Simulation summary

## orthorhombic Pb2TiO5 (Aea2, orthorhombic)
r2SCAN+rVV10 results
ρ: 8.33 g/cc
decomposition energy (negative if stable): 75 meV/atom
cohesive energy: 5.11 eV/atom

## orthorhombic GaGeCO6 (Cmce, orthorhombic)
r2SCAN+rVV10 results
net magnetization: 0.00 μB/atom

## SrCu4O3 (Pmmm)
r2SCAN results
largest site-resolved magnetic moment: 0.47 μB
saturation magnetization: 0.00 T
modulus of the electron spin polarization P(EF): 0.00 %
min(E_non-FM) − EFM: -42 meV per magnetic atom

## orthorhombic MgIn2SiN4 (Pna21, orthorhombic)
r2SCAN results
ρ: 5.43 g/cc
decomposition energy (negative if stable): 55 meV/atom
cohesive energy: 4.47 eV/atom